formula & system & functional & ΔE_sub [eV] \\
\hline
WC-type tantalum monocarbide & substitutional oxygen impurity at the carbon site, substitution level 1/18 & MACE-MPA-0 (machine-learned potential) & -2.21 \\